Computed values

Formula  Symmetry  Theory  Remark  Result  experiment
BaGe on Si(111)  -  r2SCAN with HSE06 band edges  -  n-type barrier height 0.693 eV; p-type barrier height 0.426 eV  -
cubic calcium oxide (100) on top of cubic barium telluride (100)  -  r2SCAN+rVV10  -  W$_{sep}$ 0.474 J/m^2; shortest distance across the interface 2.91 angstrom; interface dipole -0.975 eV  -
hexagonal aluminum nitride (11$\bar{2}$0) on top of orthorhombic bismuth vanadate (010)  -  r2SCAN+rVV10 with HSE06 band edges  -  VBO (AlN − BiVO$_4$) 0.266 eV; CBO (AlN − BiVO$_4$) 2.36 eV  -
cubic copper(111) on top of cubic zirconium carbide (100), lattice match 2  -  r2SCAN+rVV10  -  W$_{sep}$ 2.38 J/m^2; shortest distance across the interface 2.05 angstrom; contact potential difference Φ(Cu) − Φ(ZrC) 0.791 eV  -
cubic Co$_2$MnSi(110) on top of cubic potassium zinc fluoride (110)  -  r2SCAN+rVV10  this method failed a lab check: work of separation  W$_{sep}$ 0.815 J/m^2  -
orthorhombic strontium pyrotantalate (010) on top of tetragonal copper gallium diselenide (110)  -  r2SCAN+rVV10 with HSE06 band edges  -  VBO (Sr$_2$Ta$_2$O$_7$ − CuGaSe$_2$) -3.17 eV; CBO (Sr$_2$Ta$_2$O$_7$ − CuGaSe$_2$) -0.176 eV  -
tetragonal yttrium disilicide (103)/rhombohedral KSmS$_2$(10$\bar{1}$4) contact  -  r2SCAN+rVV10 with HSE06 band edges  this method failed a lab check: a barrier's change between two metals on one substrate; 4f levels left out  n-type barrier height 0.798 eV; p-type barrier height 2.29 eV  -
Er on Si(001)  -  r2SCAN with HSE06 band edges  this method failed a lab check: a barrier's change between two contacts on one III–V crystal; this method failed a lab check: a barrier's change between two nitrides or other such compounds on Si or Ge; 4f levels left out  n-type barrier height 0.0251 eV; p-type barrier height 1.09 eV  Er on Si: Schottky barrier for electrons 0.39 eV (n-type Si, contact is silicide formed by reaction of the metal), Schottky barrier for holes 0.68 eV (p-type Si, polycrystalline metal; C-V value slightly higher, I-V)
Ba on GaP(110)  -  r2SCAN meta-GGA  -  interfacial energy -1.88 J/m^2  -
GaP$_{0.0625}$As$_{0.9375}$/Ga$_{0.5}$Al$_{0.5}$As heterojunction, strained to GaAs (001)  -  HSE06 + SOC  -  CBO (Ga0.5Al0.5As − GaP0.0625As0.9375) 0.333 eV; VBO (GaP0.0625As0.9375 − Ga0.5Al0.5As) 0.269 eV; calculated E$_g$(GaP0.0625As0.9375) 1.35 eV; calculated E$_g$(Ga0.5Al0.5As) 1.96 eV  -
hexagonal Ru$_7$B$_3$(0001)/cubic cadmium fluoride (111) contact  -  r2SCAN+rVV10 with HSE06 band edges  this method failed a lab check: a barrier's change between two metals on one substrate  n-type barrier height 0.391 eV; p-type barrier height 4.83 eV  -
V(110) on Sn-ended Ti2SnC(0001) (211 MAX structure)  -  r2SCAN+rVV10  -  W$_{sep}$ 3.38 J/m^2; metal–substrate work of adhesion W$_a$ (not exceeding 2σ_metal) 3.38 J/m^2; equilibrium contact angle 81.0 °; interface spacing 2.37 angstrom  -
α-FeSi$_2$ in contact with InAlP$_2$(001)  -  r2SCAN meta-GGA  -  interfacial energy 1.80 J/m^2  -
cubic cadmium telluride (111)A on top of orthorhombic dicalcium germanide (001), lattice match 3  -  r2SCAN+rVV10  -  W$_{sep}$ 1.41 J/m^2; shortest distance across the interface 2.66 angstrom; interface dipole 1.61 eV  -
GaSb$_{0.6875}$P$_{0.3125}$/Al$_{0.9375}$In$_{0.0625}$P heterojunction, strained to In$_{0.081}$Ga$_{0.919}$As (110)  -  HSE06 + SOC  -  VBO (GaSb0.6875P0.3125 − Al0.9375In0.0625P) 1.62 eV; calculated E$_g$(Al0.9375In0.0625P) 2.01 eV  -
Al$_2$CuSiBS$_7$  P3$_1$  r2SCAN meta-GGA  -  lattice mismatch strain with GaAs(111) for the best simple match that retains symmetry 1.7 %  -